compound; symmetry; system; method; remark; result
Si2Ti; P3212; Mn-on-Ti substitution, 1-in-9 replacement; LDA; doubtful: it includes the strain energy of another functional's geometry; substitution energy 0.69 eV
Mo2PtTi3(010) surface; Cmmm; d_slab = 6.6 Å; MS-PBEl; doubtful: it includes the strain energy of another functional's geometry; surface energy 2.26 J/m²
Al2Ga3N8Sc3; P-4; neutral Sc antisite on the Ga site (site 2 of 2), 32-atom host supercell; GGA-PBEsol; -; "calculated widest gap near the Fermi level 2.935 eV; calculated gap between filled and empty levels 2.935 eV"
Cu7Pd2(11-20) surface; P-31m; d_slab = 9.0 Å; LDA; -; density of states within about 0.2 eV of the Fermi level 0.343 states/eV per atom